- cadmoselite (cadmium selenide): PW91 (remark: without LO-TO splitting) highest-frequency Γ mode without LO–TO splitting 183 1/cm
- CoPd₃GeSi₃ (Pm), (001) plane strained biaxially by +1%: DFT-PBEsol N(E) within ~0.2 eV of E_F 0.283 states/eV per atom, E(ε) − E(0) 2.018 meV per atom, average of the two in-plane principal stresses (tension taken as positive) 2.358 GPa
- Ge₂SbAlTe₅ (P3m1): optB88-vdW (remark: doubtful: the gap is so narrow that the bands may be crossed or inverted) calculated lowest direct band-gap energy E_dir 0.510 eV
- Ba2BiTaO6 (P4/mmm): DFT-PBEsol formation energy -2.45 eV atom⁻¹
- cubic strontium stannate (Pm3̄m): DFT-PBEsol low-frequency dielectric constant 78.4 [measured: SrSnO3 (Pnma): static permittivity = 12 (ceramic)]
- Fe₄Co₃Ni (Im3̄m): EAM (force field) lowest zone-centre optic mode frequency (negative when imaginary) 75.04 1/cm
- CdSc2O4 (R3m): DFT-PBEsol electron band mass 0.44 m₀
- rutile (titania), (001) plane strained biaxially by +1.5%: DFT-r2SCAN hole effective mass m_h* harmonically averaged over directions 4.303 m₀, E(ε) − E(0) 5.402 meV per atom, average of the two in-plane principal stresses (tension taken as positive) 5.401 GPa [measured: unstrained TiO2 (anatase, I41/amd): hole mass = 0.8 m_e (298 K)]